Computed values

* monoclinic ordered GeS1.5Se0.5 (space group Cm), Te_{Se} center, substituted fraction x = 1/6: HISS computed max. energy gap near E_F 2.745 eV, computed gap between the highest occupied and lowest unoccupied levels 2.745 eV
* tetragonal ordered AlAs0.25Sb0.75 (space group I-42m), neutral Vac_{Sb} center (site 3 of 3), supercell of 32 atoms: r2SCAN meta-GGA average outward displacement of the defect's nearest neighbors -0.245 angstrom, maximum displacement of a host atom from its unrelaxed position 0.882 angstrom